First-principles data

According to r2SCAN, BaRuSbF (space group P4/mmm) has a D_calc of 6.87 g/cm³, an energy above the lowest-energy combination of other phases of 24 meV per atom, an E_coh of 4.85 eV atom⁻¹ and a N(EF) of 0.28 per eV per atom.

According to r2SCAN+U, NaFe2F6 (space group Cmmm, no. 65) has a D_calc of 3.68 g/cm³ and an energy above the lowest-energy combination of other phases of 16 meV per atom.